Simulation summary

(11-20) AlNbN2 surface (R-3m), d_slab = 4.3 Å by GGA-PBE (remark: doubtful: it includes the strain energy of another functional's geometry) -> surface energy 2.64 J/m²
Ta2N (I41/amd), (110) surface, 6.2 Å film by GGA-PBEsol -> density of states within about 0.2 eV of the Fermi level 0.831 states/eV per atom
(001) Sb3N5 surface (Cmcm), d_slab = 10.4 Å by GGA-PBEsol -> ionization potential 5.80 eV
GeSSe (Pc) by DFT-LDA -> mean distance from Ge to its 4 nearest neighbours 2.293 Å
1T-TaS2, atomically thin sheet, 1 monolayer by GGA-PBE -> density of states within about 0.2 eV of the Fermi level 0.475 states/eV per atom
(100) CoNiSi2 surface (P2_1), d_slab = 4.4 Å by MACE-MPA-0 (machine-learned potential) -> surface energy 1.38 J/m²
(11-20) NaYF4 surface (R-3m), d_slab = 3.8 Å by HSEsol -> theoretical smallest direct gap 8.460 eV
(100) ZrO2 surface (P4_2/nmc), d_slab = 3.6 Å by HSE -> electron affinity 2.10 eV [measured: ZrO2 (phase not stated): electron affinity = 2.5 eV]
(101) SrCo2As2 surface (I4/mmm), d_slab = 3.7 Å by optB88-vdW -> work function 4.29 eV
ordered Ge1.5Si1.5N4 (R-3m), substitutional Bi impurity at the Ge site, 1 out of 6 by GGA-PBE -> lattice constant a 5.787 Å, lattice constant c 14.21 Å, mean distance from the doped site to its 6 nearest neighbours 2.199 Å, change in volume per atom 5.478 %
tetradymite-type Sb2SeTe2, atomically thin sheet, 2-layer stack by HSE -> ionization potential 4.89 eV
Sc4InAlN6 (Cm), substitutional Cd impurity at the Sc site (site 4 of 4), dopant: Cd, 12.5% by GGA-PBEsol -> lattice constant a 16.41 Å, lattice constant b 3.161 Å, lattice constant c 5.407 Å, mean distance from the doped site to its 6 nearest neighbours 2.328 Å, change in volume per atom 1.305 %
(001) Li4RhH4 surface (I4/m), d_slab = 8.0 Å by GGA-PBEsol -> work function 3.12 eV
(110) cubic SbNa3 surface (Fm-3m), d_slab = 5.3 Å by PET-OMAD-S (machine-learned potential) -> surface energy 0.33 J/m²
ordered Mg0.5Zn0.5O (P-4m2) by MACE-MPA-0 (machine-learned potential) -> bulk modulus 120 GPa
FePtGeSi (P21) by MACE-MPA-0 (machine-learned potential) (remark: without LO-TO splitting) -> highest zone-center phonon frequency 377 cm⁻¹
LuVS6 (Pm), atomically thin sheet, 1 monolayer by PET-OMAD-S (machine-learned potential) (remark: doubtful: it includes the strain energy of another functional's geometry) -> formation energy -0.84 eV per atom
SnSi5Ge5C (Pm), neutral native Ge interstitial, calculated in a cell of 24 atoms by GGA-PBEsol -> largest shift of a host atom 0.788 Å
(100) InAl2P2As surface (Imm2), d_slab = 8.0 Å by GGA-PBEsol -> ionization potential 5.44 eV
(001) PdNi2 surface (C2/c), d_slab = 8.4 Å by GGA-PBEsol -> mean distance to the nearest neighbour 2.490 Å, distance between the film's outermost nuclei 6.422 Å, shortest distance between two atoms 2.473 Å
Sn4S3Se5 (P1), Br substituting for S (site 3 of 3), 1 in 6 by PBE+D3 -> theoretical widest gap near the Fermi level 0.401 eV, theoretical gap between filled and empty levels 0.000 eV
rock-salt TiN by r²SCAN -> density of states within about 0.2 eV of the Fermi level 0.413 states/eV per atom, mean Fermi velocity 7.238 10⁵ m/s
NiZn, film with its surfaces parallel to the (110) planes, about 8 Å thick, with mercury in place of the outermost zinc by MS2 -> density of states within about 0.2 eV of the Fermi level 0.635 states/eV per atom
NbWS2Se2 (P-6m2), substitutional Br impurity at the S site, 1 out of 8 by PBE+D3(BJ) -> density of states within about 0.4 eV of the Fermi level 0.450 states/eV per atom